Formula & Case & Method & Remark & Result \\
\hline
interstitial O atom in the vicinity of the a-HfO2/a-In3GaZn2O8 interface & 5.1 Å into the amorphous HfO2 from interface 1, bonded to 2 Hf + 1 O at charge 0, bonded to 3 Hf at charge -2 & TASK & one site in one model; the same calculation in HSE06 missed its lab check & thermodynamic transition level ε(0/-2) relative to the valence band maximum of amorphous In3GaZn2O8 0.25 eV \\
N-on-O substitutional defect near the amorphous Al2O3/amorphous In3GaZn2O8 heterointerface & 6.9 Å into the amorphous In3GaZn2O8 from interface 1, at a site bonded to 1 Ga + 1 In + 2 Zn & TASK & one site in one model; a metastable level in HSE06; the glass itself may hold the carrier; includes a wider rearrangement of the stack; not converged with the cell's size; its depth differs with its charge; the same calculation in HSE06 missed its lab check & thermodynamic transition level ε(+5/+4) relative to the valence band maximum of amorphous In3GaZn2O8 0.83 eV; thermodynamic transition level ε(+4/+3) relative to the valence band maximum of amorphous In3GaZn2O8 0.12 eV \\